Crystal  Symmetry  System  Theory  Remark  Result
Ni2 Sn2 Zn3  P63/mmc, no. 194  -  DFT-r2SCAN  -  average DOS within approximately ±0.4 eV of the Fermi level 0.263 states/eV per atom
gamma-pentaniobium trisilicide  -  -  optPBE-vdW  doubtful: the average over energy may be far from the value at the Fermi level itself, and can even change the other way  average DOS within approximately ±0.4 eV of the Fermi level 0.721 states/eV per atom
B8 Mg1 Ta3  P6/mmm, no. 191  -  DFT-HSE06  -  average DOS within approximately ±0.4 eV of the Fermi level 0.198 states/eV per atom
2H-TaS2  P63/mmc  Gd substituting for Ta, 12.5% Gd  rVV10  -  average DOS within approximately ±0.4 eV of the Fermi level 0.546 states/eV per atom; spin polarization ratio near the Fermi energy 2.77 %; total spin moment ms of the cell 7.007 μ_B; largest on-site spin moment 6.911 μ_B
ZrMo2N3  P63/mcm  B substituting for N, 16.7% B  OFR2  -  average DOS within approximately ±0.4 eV of the Fermi level 0.352 states/eV per atom
Ba1 P1 Sb2  C2/m, no. 12  Rb on the Ba site, 1 in 8  DFT-PBEsol  -  average DOS within approximately ±0.4 eV of the Fermi level 0.300 states/eV per atom
Sb1 Sc1 Se1 Te2  C2/m, no. 12  neutral Te vacancy (next to 3 Sb), 30-atom cell  r²SCAN+D3(BJ)  -  average DOS within approximately ±0.4 eV of the Fermi level 0.201 states/eV per atom
Ga3 Ir2 Ti3  P-62m, no. 189  -  r²SCAN+SOC  -  average DOS within approximately ±0.4 eV of the Fermi level 0.419 states/eV per atom
ScRhNiZn  F-43m  neutral Rh-on-Sc antisite, 32-atom cell  r²SCAN+rVV10  -  average DOS within approximately ±0.4 eV of the Fermi level 0.478 states/eV per atom
V6RhGa  Pm-3  -  SCAN+rVV10  -  average DOS within approximately ±0.4 eV of the Fermi level 0.980 states/eV per atom
Ga1 Ge3 Ir4 Y2  P-4m2, no. 115  neutral Y vacancy, 30-atom cell  DFT-HSE06  -  average DOS within approximately ±0.4 eV of the Fermi level 0.355 states/eV per atom
Al3 Cu2  P-3m1, no. 164  Li on the Al site (6-fold site), 1 in 18  DFT-PBEsol  -  average DOS within approximately ±0.4 eV of the Fermi level 0.248 states/eV per atom
N1 Ti1 Zr1  Pmn21, no. 31  -  DFT-r2SCAN  -  average DOS within approximately ±0.4 eV of the Fermi level 0.489 states/eV per atom
Ba3Mg2Zn  P4/mmm  -  optB88-vdW  -  average DOS within approximately ±0.4 eV of the Fermi level 0.957 states/eV per atom
Co3 Ga2 Zn1  P4/mmm, no. 123  Fe on the Co site (next to 8 Ga), 1 in 12  DFT-HSE06  -  average DOS within approximately ±0.4 eV of the Fermi level 0.254 states/eV per atom
Al5 Fe1 Sc1  P4/mmm, no. 123  neutral Al vacancy (11-fold site), 28-atom cell  DFT-r2SCAN  doubtful: the average over energy may be far from the value at the Fermi level itself, and can even change the other way  average DOS within approximately ±0.4 eV of the Fermi level 0.453 states/eV per atom
B4 Ta3  Immm, no. 71  Se on the B site (9-fold site), 1 in 20  DFT-HSE06  -  average DOS within approximately ±0.4 eV of the Fermi level 0.262 states/eV per atom
Sc4Sb2PS  P2/m  neutral Sc vacancy (next to 2 P, 1 S and 3 Sb), 32-atom cell  DFT-HSE06  -  average DOS within approximately ±0.4 eV of the Fermi level 0.226 states/eV per atom
Ti2Se3  P21/m  neutral Ti vacancy (site 2 of 2), 30-atom cell  DFT-HSE06  -  average DOS within approximately ±0.4 eV of the Fermi level 0.337 states/eV per atom
Mo5 V2 W5  C2/m, no. 12  neutral Mo vacancy (site 3 of 3), 36-atom cell  r²SCAN+SOC  -  average DOS within approximately ±0.4 eV of the Fermi level 0.539 states/eV per atom
Al9 Ni1 Ru2 Ti4  P4mm, no. 99  neutral Ru vacancy (site 1 of 2), 32-atom cell  HSE12s  -  average DOS within approximately ±0.4 eV of the Fermi level 0.508 states/eV per atom
C1 Hf1 N4 Y4  I4/m, no. 87  -  DFT-r2SCAN  -  average DOS within approximately ±0.4 eV of the Fermi level 0.086 states/eV per atom; formation energy referenced to the I4/m phases of Y4HfN5 and Y4HfC5 -67.47 meV/atom
Cu2 Ge4 V1 Zr1  P4mm, no. 99  Al on the Ge site (next to 4 Cu and 4 V), 1 in 16  DFT-PBEsol  -  average DOS within approximately ±0.4 eV of the Fermi level 0.364 states/eV per atom
SrLa2Ag2Al7  C2/m  -  DFT-r2SCAN  -  average DOS within approximately ±0.4 eV of the Fermi level 0.408 states/eV per atom
B2 N1 Rh2 Sr1  I4/mmm, no. 139  neutral N vacancy, 30-atom cell  DFT-r2SCAN  -  average DOS within approximately ±0.4 eV of the Fermi level 0.208 states/eV per atom
Mg1 Sr1 Zn1  P-6m2, no. 187  Cd on the Zn site, 1 in 12  DFT-r2SCAN  -  average DOS within approximately ±0.4 eV of the Fermi level 0.708 states/eV per atom
As1 Ga4 Sb3  Cm, no. 8  -  DFT-r2SCAN  -  average DOS within approximately ±0.4 eV of the Fermi level 0.033 states/eV per atom; formation energy referenced to the P63mc phases of GaAs and GaSb 26.64 meV/atom
Au1 Ir2 Te4  Fd-3m, no. 227  neutral Ir vacancy, 56-atom cell  GAM  -  average DOS within approximately ±0.4 eV of the Fermi level 0.475 states/eV per atom
Mo1 Sn5  I4/mcm, no. 140  -  HSEsol  -  average DOS within approximately ±0.4 eV of the Fermi level 0.200 states/eV per atom
TaGe2 (tantalum digermanide)  P3212, no. 153  Li on the Ge site, 1 in 18  SOGGA  -  average DOS within approximately ±0.4 eV of the Fermi level 0.302 states/eV per atom
Ca1 Cu2 Ga2 Sc1  P-3m1, no. 164  -  DFT (LDA)  -  average DOS within approximately ±0.4 eV of the Fermi level 0.519 states/eV per atom
Nb3Au  P4/mmm  Cu substituting for Au, 1 in 8  DFT-PBEsol  -  average DOS within approximately ±0.4 eV of the Fermi level 0.897 states/eV per atom